Simulation summary

We ran Boltzmann equation in r2SCAN+rVV10 on Hg2SnSe4 (I-4) and found that its share of the lattice thermal conductivity that is tunnelling between modes at 300 K by the Boltzmann equation in r2SCAN is 7.41 %, its ratio of the best direction's lattice thermal conductivity to the worst's at 300 K by the Boltzmann equation in r2SCAN is 1.40, its lattice thermal conductivity in its worst direction at 300 K by the Boltzmann equation in r2SCAN is 0.77 W/(m K), its mean width of the phonons, as a share of their frequency, at 300 K by the Boltzmann equation in r2SCAN is 4.31 %, its mean lattice thermal conductivity at 300 K by the Boltzmann equation in r2SCAN is 0.97 W/(m K) and its mean lattice thermal conductivity in r2SCAN with dispersion forces at 300 K in grains of 20 nm is 0.428 W/(m K). When tetragonal AlMg2CuS4 (I-42m) is calculated with Boltzmann equation in r2SCAN, the share of the lattice thermal conductivity that is tunnelling between modes at 300 K by the Boltzmann equation in r2SCAN is 2.90 %, the ratio of the best direction's lattice thermal conductivity to the worst's at 300 K by the Boltzmann equation in r2SCAN is 1.02, the lattice thermal conductivity in r2SCAN at 300 K in the worst direction is 6.04 W/(m K), the mean width of the phonons, as a share of their frequency, at 300 K by the Boltzmann equation in r2SCAN is 2.33 % and the mean lattice thermal conductivity at 300 K by the Boltzmann equation in r2SCAN is 6.09 W/(m K).